{"compound": "PdSbSe", "space_group": "P213, no. 198", "method": "r²SCAN", "quadrupole coupling of ¹²¹Sb [mm/s]": 11.46}